According to DD-r²SCAN, the V(O)-Y(Al) complex in alpha-Al₂O₃ (total magnetic moment 1 μB for q = +3 and 0 μB for q = +2) (remark: such values missed their lab check) has a lattice relaxation energy in charge state +3, starting from the relaxed structure of charge state +2 of 1.60 eV, a Huang-Rhys parameter for charge state +3, from the relaxed geometry of charge state +2 of 25, an effective phonon energy ħΩ in charge state +3, along the +3/+2 configuration coordinate of 57 meV, a lattice relaxation energy in charge state +2, starting from the relaxed structure of charge state +3 of 1.74 eV, a Huang-Rhys parameter for charge state +2, from the relaxed geometry of charge state +3 of 25 and an effective phonon energy ħΩ in charge state +2, along the +3/+2 configuration coordinate of 63 meV. At the DD-r²SCAN level, a vanadium interstitial paired with a substitutional Au dopant in diamond cubic Si (Fd-3m) (total magnetic moment 1 μB for q = +1 and 2 μB for q = 0) (remark: may be a broken-symmetry spin state; such values missed their lab check) shows a lattice relaxation energy in charge state +1, starting from the relaxed structure of charge state 0 of 0.06 eV, a Huang-Rhys parameter for charge state +1, from the relaxed geometry of charge state 0 of 3.3, an effective phonon energy ħΩ in charge state +1, along the +1/0 configuration coordinate of 19 meV, a lattice relaxation energy in charge state 0, starting from the relaxed structure of charge state +1 of 0.05 eV, a Huang-Rhys parameter for charge state 0, from the relaxed geometry of charge state +1 of 2.7 and an effective phonon energy ħΩ in charge state 0, along the +1/0 configuration coordinate of 18 meV. At the r2SCAN level, the Ti(Hf)-Mg(Hf) complex in m-HfO₂ (net spin moment: 0 μB for charge 0, 1 μB for charge -1, metastable defect configuration for charge -1) (remark: one charge is never the lowest (negative U); from an extrapolated curve; such values missed their lab check) shows a lattice relaxation energy in charge state 0, starting from the relaxed structure of charge state -1 of 2.17 eV. According to HSE06, the Cl(C)-As(Si) complex in 4H-SiC (on the C h site and the Si h site, net spin polarization 0 μB in the 0 charge state and 1 μB in the -1 charge state) (remark: depends on the cell's size; such values missed their lab check) has a lattice relaxation energy in charge state 0, starting from the relaxed structure of charge state -1 of 0.63 eV, a Huang-Rhys parameter for charge state 0, from the relaxed geometry of charge state -1 of 11, an effective phonon energy ħΩ in charge state 0, along the 0/-1 configuration coordinate of 53 meV, a lattice relaxation energy in charge state -1, starting from the relaxed structure of charge state 0 of 0.41 eV, a Huang-Rhys parameter for charge state -1, from the relaxed geometry of charge state 0 of 7.9 and an effective phonon energy ħΩ in charge state -1, along the 0/-1 configuration coordinate of 45 meV. According to DD-r²SCAN, a vanadium substitutional on Zr in monoclinic ZrO₂ (P2₁/c) (total magnetic moment 1 μB for q = 0 and 2 μB for q = -1) (remark: such values missed their lab check) has a lattice relaxation energy in charge state 0, starting from the relaxed structure of charge state -1 of 1.13 eV, a Huang-Rhys parameter for charge state 0, from the relaxed geometry of charge state -1 of 27, an effective phonon energy ħΩ in charge state 0, along the 0/-1 configuration coordinate of 37 meV, a lattice relaxation energy in charge state -1, starting from the relaxed structure of charge state 0 of 1.52 eV, a Huang-Rhys parameter for charge state -1, from the relaxed geometry of charge state 0 of 39 and an effective phonon energy ħΩ in charge state -1, along the 0/-1 configuration coordinate of 35 meV. According to DD-r²SCAN, Sc on Al's site next to a vacancy of Al in wurtzite AlN (P63mc) (net spin 1 μB at charge -2 and 0 μB at charge -3, in a metastable form at charge -2) (remark: such values missed their lab check) has a lattice relaxation energy in charge state -2, starting from the relaxed structure of charge state -3 of 0.85 eV, a Huang-Rhys parameter for charge state -2, from the relaxed geometry of charge state -3 of 16, an effective phonon energy ħΩ in charge state -2, along the -2/-3 configuration coordinate of 47 meV, a lattice relaxation energy in charge state -3, starting from the relaxed structure of charge state -2 of 0.90 eV, a Huang-Rhys parameter for charge state -3, from the relaxed geometry of charge state -2 of 16 and an effective phonon energy ħΩ in charge state -3, along the -2/-3 configuration coordinate of 49 meV. At the HSE06 level, the Hᵢ-Ge(Si) complex in α-quartz SiO₂ (total magnetic moment 0 μB for q = +1 and 1 μB for q = 0) (remark: it has rearranged away from the named sites; one charge is never the lowest (negative U); such values missed their lab check) shows a lattice relaxation energy in charge state +1, starting from the relaxed structure of charge state 0 of 3.21 eV and a lattice relaxation energy in charge state 0, starting from the relaxed structure of charge state +1 of 2.38 eV.